Simulation summary

| formula | case | method | remark | E_seg,min (from a substitutional site in bulk NiAl, negative if bound) [eV] |
|---|---|---|---|---|
| Mg substituting for Ni at the Σ3 (111)[1-10] symmetric tilt grain boundary in CsCl-type NiAl | one solute atom per 0.57 nm² | DFT (r2SCAN) | not checked against measurements | -0.32 |